Simulation summary

We ran RPBE//rev-vdW-DF2 on bond scission in HCOOH* to give HCO* and OH* on Mo(110) with a pre-existing PF₃ adlayer of density 3.6 nm⁻² (periodic surface cell of 1.12 square nanometres) (remark: any barrier to entering the layer is left out) and found that its energy of the transition state relative to the gas-phase reactant is -0.48 eV.